Simulation summary

* ordered Ga0.6Al0.4As0.8Sb0.2 (Cm): DFT-r2SCAN direction-averaged hole mass mh (harmonic mean) 0.178 m0
* AlGaInP3 (Cc): optB88-vdW direction-averaged hole mass mh (harmonic mean) 0.228 m0
* Bi2FO4Sc (C2/m): DFT-PBEsol (remark: doubtful) direction-averaged hole mass mh (harmonic mean) 0.956 m0
* SnSr4Te5 (R-3m): r²SCAN+rVV10 direction-averaged hole mass mh (harmonic mean) 1.419 m0
* K2PbSnCl6 (R3): HLE17 direction-averaged hole mass mh (harmonic mean) 0.774 m0
* ordered InSn0.5Ge0.5Te3 (P31m): r²SCAN+D3(BJ) (remark: doubtful) direction-averaged hole mass mh (harmonic mean) 0.628 m0
* NaSSeY (R3m): TPSS direction-averaged hole mass mh (harmonic mean) 0.544 m0
* InGa2Al2N5 (R3m): DFT-r2SCAN direction-averaged hole mass mh (harmonic mean) 0.670 m0
* In2S2SeTeZn (P1): optB86b-vdW direction-averaged hole mass mh (harmonic mean) 0.269 m0
* AlCl6Lu (C2): rVV10 (remark: doubtful) direction-averaged hole mass mh (harmonic mean) 1.725 m0
* GaB4As4Sb (Imm2): optB88-vdW (remark: doubtful: the gap is so narrow that the bands may be inverted) direction-averaged hole mass mh (harmonic mean) 0.224 m0
* BaNNa (I4mm): DFT-PBEsol (remark: doubtful: the gap is so narrow that the bands may be inverted) direction-averaged hole mass mh (harmonic mean) 0.505 m0
* KRbNaBiF6 (F-43m): DFT-r2SCAN direction-averaged hole mass mh (harmonic mean) 5.418 m0
* As3PSe2Te4 (Cm): r²SCAN+D3(BJ) (remark: doubtful) direction-averaged hole mass mh (harmonic mean) 0.251 m0
* LuInSe2 (Amm2): MVS (remark: doubtful) direction-averaged hole mass mh (harmonic mean) 0.095 m0
* BaBi2Ca4O2 (Pmm2): MS1 direction-averaged hole mass mh (harmonic mean) 0.209 m0